First-principles data

According to HSE06 hybrid DFT, Ir at the Cr position in cubic Cr3Si (Pm-3n, #223) (1 out of 24) (remark: doubtful: it includes the strain energy of another functional's geometry) has a substitution energy E_sub of -0.60 eV. At the optB88-vdW level, Zn at the Ni position in cubic CuNiP (F-43m, #216) (1 out of 8) (remark: doubtful: it includes the strain energy of another functional's geometry) shows a substitution energy E_sub of 0.51 eV.